Simulation summary

We ran HSE on Ba$_3$Sn$_2$O$_7$ (#65) ((001) plane strained biaxially by +1%) and found that its calculated bandgap is 3.36 eV. We ran TPSSh on PbTi$_2$O$_5$ (#59) and found that its calculated bandgap is 3.27 eV. We ran HSE on VIr (#51) and found that its calculated bandgap is 0.00 eV. When Mg$_2$CdP$_2$ (#156) (with the lattice vectors of Mg$_2$ZnP$_2$) is calculated with HSE, the calculated bandgap is 1.57 eV. We ran HSE on MgLaNO (#123) and found that its calculated bandgap is 1.20 eV. We ran r²SCAN on ScZnGaO$_4$ (#74) and found that its calculated bandgap is 3.35 eV. When Ni$_6$SiAs (#123) is calculated with GGA-PBEsol, the calculated bandgap is 0.00 eV. When RhPt (#129) is calculated with HSE, the calculated bandgap is 0.00 eV. When ordered Cd$_{0.8}$Hg$_{0.2}$Se$_{0.2}$Te$_{0.8}$ (#82) is calculated with HSE, the calculated bandgap is 1.14 eV. When ordered AlP$_{0.75}$As$_{0.25}$ (#160) ((0001) plane strained biaxially by -0.5%) is calculated with RS-DDH, the calculated bandgap is 2.07 eV. When CeCoSi$_3$ (#42) is calculated with HSE, the calculated bandgap is 0.00 eV. When CeCoSi3 (BaNiSn3 type, I4mm) is measured, the band gap is 0 eV (a metal, no gap). When InAl$_3$N$_3$As (#156) is calculated with HSE, the calculated bandgap is 0.00 eV.